1. Sr2Ag(010) surface in C2/m, monoclinic, 8.6 Å film: GGA-PBEsol DOS within ~0.2 eV of EF 0.804 states/eV per atom
2. MgIrRhAl(110) surface in F-43m, cubic, 4.3 Å film: GGA-PBEsol DOS within ~0.2 eV of EF 1.182 states/eV per atom
3. MgLaSn(100) surface in P4/nmm, tetragonal, 18.4 Å film: LDA DOS within ~0.2 eV of EF 0.914 states/eV per atom
4. MnCo5 in P4/mmm, tetragonal: GGA-PBEsol (remark: doubtful) DOS within ~0.2 eV of EF 1.420 states/eV per atom, spin polarization near the Fermi level -31.41 %, highest spin moment of any atom 1.644 μB
5. RuRhPt2Al4(110) surface in P4mm, tetragonal, 10.9 Å film: mBEEF DOS within ~0.2 eV of EF 0.317 states/eV per atom
6. NdRuAsO in P4/nmm, tetragonal: mBEEF DOS within ~0.2 eV of EF 0.450 states/eV per atom, spin polarization near the Fermi level 49.42 %, highest spin moment of any atom 2.779 μB
7. MoRh3Zn2 in P4/mmm, (110) surface, 4.0 Å film: optB88-vdW DOS within ~0.2 eV of EF 0.961 states/eV per atom
8. LaRuPdSi2(100) surface in I-4m2, tetragonal, 6.2 Å film: r²SCAN DOS within ~0.2 eV of EF 0.680 states/eV per atom
9. Fe4Pt2Pd2Ni, (100)-oriented slab, about 11 Å thick (on the ordered crystal's own axes): GGA-PBEsol DOS within ~0.2 eV of EF 0.842 states/eV per atom, spin polarization near the Fermi level -59.42 %, highest spin moment of any atom 3.044 μB
10. ScRhCoSi2 in I-4m2, tetragonal: GGA-PBEsol DOS within ~0.2 eV of EF 0.473 states/eV per atom
11. CaF2-type NiSi2: r²SCAN DOS within ~0.2 eV of EF 0.272 states/eV per atom, average electron speed at the Fermi level 6.645 10⁵ m/s
12. ScPd4Au5(001) surface in P-1, triclinic, 6.1 Å film: N12 DOS within ~0.2 eV of EF 0.324 states/eV per atom
13. SrNi2Ga2, (001)-oriented slab, about 9 Å thick (on the ordered crystal's own axes), with Pt for the outermost Ni: r²SCAN DOS within ~0.2 eV of EF 0.511 states/eV per atom
14. Ni7GaP2 in I4/mmm: optPBE-vdW DOS within ~0.2 eV of EF 0.534 states/eV per atom
15. HfTa2MoC3 in R3m: HSE DOS within ~0.2 eV of EF 0.116 states/eV per atom
16. Pd5Se(010) surface in C2/m, monoclinic, 6.5 Å film: vdW-DF2 DOS within ~0.2 eV of EF 0.888 states/eV per atom
17. VRuCoGa(110) surface in F-43m, cubic, 4.1 Å film: LDA DOS within ~0.2 eV of EF 0.792 states/eV per atom, highest spin moment of any atom 0.000 μB
18. Y2CuGa in P4/mmm, (110) surface, 7.3 Å film: GGA-PBEsol DOS within ~0.2 eV of EF 0.794 states/eV per atom
19. MgLaPd4In2(11-20) surface in R-3m, rhombohedral, 6.8 Å film: r²SCAN (remark: doubtful) DOS within ~0.2 eV of EF 0.516 states/eV per atom
20. Nb8V2Mo(110) surface in C2/m, monoclinic, 8.7 Å film: vdW-DF3-opt2 DOS within ~0.2 eV of EF 1.259 states/eV per atom
21. PdAuSb2(10-10) surface in P-3m1, trigonal, 7.4 Å film: LDA+SOC DOS within ~0.2 eV of EF 0.541 states/eV per atom
22. La2O in P4/mmm, (110) surface, 5.1 Å film: BEEF-vdW DOS within ~0.2 eV of EF 1.125 states/eV per atom
23. HfZrCoAs, (100)-oriented slab, about 10 Å thick (on the ordered crystal's own axes): HSEsol DOS within ~0.2 eV of EF 0.520 states/eV per atom
24. BaYBi in I4/mmm, tetragonal: LDA DOS within ~0.2 eV of EF 1.401 states/eV per atom